| Compound | Case | Functional | Remark | Result |
|---|---|---|---|---|
| bare Ru(0001) surface | reaction [C5H6O2]H* + HfCp(OMe)3 → [C5H6O2]Hf(C5H5)(OMe)2* + MeOH (HfCp(OMe)3 = (cyclopentadienyl)trimethoxohafnium) at a full inhibitor layer of acetylacetone (enol) (bound by Hacac → C5H7O2* + ½ H2; 2.5 per nm²), 1.57 nm² surface unit cell | rev-vdW-DF2//r2SCAN+rVV10 | not checked against measurements | transition-state energy relative to the separated reactants 0.29 eV; activation barrier relative to the adsorbed state 1.04 eV; reaction energy from the separated reactants to the adsorbed products -0.39 eV; net reaction energy with reactants and products at infinite separation 0.01 eV |
| amorphous SiO2 with 4.1 OH/nm² | reaction Mo(CO)6 → Mo(CO)5* + CO at a full inhibitor layer of butylphosphonic acid (bound by BuPO3H2 + OH* → PC4H10O3* + H2O; 3.4 per nm²), 1.45 nm² surface unit cell | ωB97M-V//r2SCAN+rVV10 | not checked against measurements; from a constrained structure, not a true saddle; one patch of a glass that a learned potential made; the slab has a lower form | transition-state energy relative to the separated reactants 1.41 eV; activation barrier relative to the adsorbed state 2.30 eV; shift of the transition-state energy by the inhibitor, inhibited less uninhibited surface, each at its best site 1.19 eV |